DFT results

| Formula | Case | Functional | Remark | Areal density at saturation (limit: no sites left, or further molecules bound more than 0.6 eV less strongly than the first) [molecules per nm²] |
|---|---|---|---|---|
| clean W(110) | inhibitor layer of chlorotrimethylsilane (bound by SiMe3Cl → SiC3H9* + Cl*), slab cell with a surface area of 1.48 nm² | RPBE//r2SCAN+rVV10 | r2SCAN+rVV10 missed its lab check on layers' densities and losses; its electronic state is in doubt | 2.0 |